Computed values

- TaWS2Te2 (P3m1), Sb substituting for Te (site 2 of 4), 1 in 12: LDA (remark: doubtful: the average over energy may be far from the value at the Fermi level itself, and can even change the other way) density of states within about 0.4 eV of the Fermi level 0.499 states/eV per atom
- Nb3Mo2 (I4/mmm), Ti substituting for Mo, 1 in 10: PBEsol density of states within about 0.4 eV of the Fermi level 0.918 states/eV per atom
- TiZrN (C2/m, monoclinic), neutral N vacancy, calculated in a cell of 36 atoms: PBEsol density of states within about 0.4 eV of the Fermi level 0.775 states/eV per atom
- LaPd4Se2 (P42/mnm), K substituting for La, 1 in 4: HISS density of states within about 0.4 eV of the Fermi level 0.377 states/eV per atom